First-principles data

When Rb₂W₃O₉(TeO₃) (space group P31c) is calculated with r²SCAN, the Rb 4p electron count per atom (filled states) is 6.0, the occupied Rb 4p band center relative to the valence band maximum is -8.67 eV, the W 5d electron count per atom (filled states) is 3.1, the occupied W 5d band center relative to the valence band maximum is -4.21 eV, the Te 5s electron count per atom (filled states) is 1.3 and the occupied Te 5s band center relative to the valence band maximum is -7.27 eV.

We ran r²SCAN on Sr₃IrO₆ (space group P2₁/c) and found that its Ir 5d electron count per atom (filled states) is 6.0, its occupied Ir 5d band center relative to the valence band maximum is -4.93 eV, its O 2p electron count per atom (filled states) is 5.1 and its occupied O 2p band center relative to the valence band maximum is -2.42 eV.

When ZnMn₃(P₂O₇)₂ (space group P2₁/c) is calculated with r2SCAN+U, the O 2p electron count per atom (filled states) is 5.1 and the occupied O 2p band center relative to the valence band maximum is -4.22 eV.

When Mg2Rh4AlSn (space group P4/mmm) is calculated with r²SCAN, the Rh 4d electron count per atom (filled states) is 8.7, the centroid of the occupied Rh 4d PDOS (EF = 0) is -2.55 eV, the Al 3p electron count per atom (filled states) is 2.3, the centroid of the occupied Al 3p PDOS (EF = 0) is -3.57 eV, the Sn 5s electron count per atom (filled states) is 1.3 and the centroid of the occupied Sn 5s PDOS (EF = 0) is -8.66 eV.

When PbLuF₅ (space group C2/c) is calculated with r²SCAN, the Lu 4f electron count per atom (filled states) is 14, the occupied Lu 4f band center relative to the valence band maximum is -0.84 eV, the F 2p electron count per atom (filled states) is 5.6 and the occupied F 2p band center relative to the valence band maximum is -2.46 eV.

We ran r²SCAN on Cr₃Pd₁₂Ga (space group P4/mmm) and found that its Cr 3d electron count per atom (filled states) is 4.8, its centroid of the occupied Cr 3d PDOS (EF = 0) is -1.84 eV, its Pd 4d electron count per atom (filled states) is 9.3, its centroid of the occupied Pd 4d PDOS (EF = 0) is -2.80 eV, its Ga 4s electron count per atom (filled states) is 1.2 and its centroid of the occupied Ga 4s PDOS (EF = 0) is -6.52 eV.

When Ca₃CoGa₃Ge₂ (space group P6̄2m) is calculated with r²SCAN, the Ge 4s electron count per atom (filled states) is 1.5, the centroid of the occupied Ge 4s PDOS (EF = 0) is -8.08 eV, the Ge 4p electron count per atom (filled states) is 3.5 and the centroid of the occupied Ge 4p PDOS (EF = 0) is -1.94 eV.

When C15H21BrO2 (space group P21) is calculated with r2SCAN+rVV10, the Br 4p electron count per atom (filled states) is 5.0 and the occupied Br 4p band center relative to the valence band maximum is -2.11 eV.

When (C₄H₄N₂)(C₆H₂O₄Cl₂) (space group P1̄) is calculated with r2SCAN+rVV10, the C 2p electron count per atom (filled states) is 2.3, the occupied C 2p band center relative to the valence band maximum is -5.71 eV, the H 1s electron count per atom (filled states) is 0.6, the occupied H 1s band center relative to the valence band maximum is -6.71 eV, the O 2p electron count per atom (filled states) is 4.6 and the occupied O 2p band center relative to the valence band maximum is -4.37 eV.

We ran r²SCAN on Ba10Al3Ge7 (space group P63/mcm) and found that its Ba 5p electron count per atom (filled states) is 6.0, its centroid of the occupied Ba 5p PDOS (EF = 0) is -13.97 eV, its Al 3p electron count per atom (filled states) is 2.3, its centroid of the occupied Al 3p PDOS (EF = 0) is -3.25 eV, its Ge 4s electron count per atom (filled states) is 1.6 and its centroid of the occupied Ge 4s PDOS (EF = 0) is -7.71 eV.

We ran r2SCAN+U on PaNbVO₆ (space group P3̄1c) and found that its V 3d electron count per atom (filled states) is 3.3, its occupied V 3d band center relative to the valence band maximum is -1.28 eV, its O 2p electron count per atom (filled states) is 4.8 and its occupied O 2p band center relative to the valence band maximum is -4.34 eV.

We ran r²SCAN on Ba2Au4Sn3Sb (space group P-4m2) and found that its Sn 5p electron count per atom (filled states) is 3.1, its centroid of the occupied Sn 5p PDOS (EF = 0) is -2.79 eV, its Sb 5s electron count per atom (filled states) is 1.8, its centroid of the occupied Sb 5s PDOS (EF = 0) is -9.37 eV, its Sb 5p electron count per atom (filled states) is 3.7 and its centroid of the occupied Sb 5p PDOS (EF = 0) is -3.25 eV.